LDA gives 2L-ZrSe2 (antiparallel, AbC AcB → AbC BaC sliding) (stacking sequence read from the bottom up, capital letters denote anions) (remark: not checked against measurements) a lattice const. (fixed to the 1L value) of 3.709 Å, a monolayer 2D elastic constant C11 of 70.2 N/m and a monolayer 2D elastic constant C12 of 13.5 N/m. r2SCAN gives an In atom (bonded to 5 O and 1 H; to 6 O without the defect; 2.16 Å from the defect) at an O vacancy holding one H (charge +1; as H on metal; the missing O was bonded to 2 In, 1 Ga and 1 Zn; nearest metals Zn at 1.9 Å, In at 2.2 Å, Ga at 2.4 Å, In at 2.6 Å and Zn at 3.1 Å) in amorphous In-Ga-Zn oxide (In:Ga:Zn = 2:1:2) (remark: not checked against measurements; a learned potential made the glass; without the cell's charged background, about 0.2 eV higher per unit of positive charge; with the core hole its sign may differ) an initial-state chemical shift of the In 1s binding energy from its mean in the defect-free film of 0.58 eV and an In 1s binding energy shift without final-state effects, relative to the same atom in the absence of the defect of 0.40 eV.